Calculated properties

Q: What does r²SCAN give for SrLaN4 in C2?
A: The negative of the reaction energy with solid Cu is 0.00 eV per Cu atom and the first-step copper uptake by weight of starting material is 0.0 %.

Q: What does r²SCAN give for BaWN3 in P21/c?
A: The negative of the reaction energy with solid Cu is 0.00 eV per Cu atom and the first-step copper uptake by weight of starting material is 0.0 %.

Task: estimate the r²SCAN result for LuNi2B2C in I4/mmm.
Answer: negative of the reaction energy with solid Cu 0.00 eV per Cu atom and first-step copper uptake by weight of starting material 0.0 %